NiW2O7 (nickel tungsten oxide) (space group C2/m, no. 12) by r²SCAN+U+rVV10 -> site magnetic moment (max.) 1.68 Bohr magnetons, spontaneous magnetization 0.00 T, energy of the lowest non-ferromagnetic order relative to the ferromagnetic state -1 meV per magnetic atom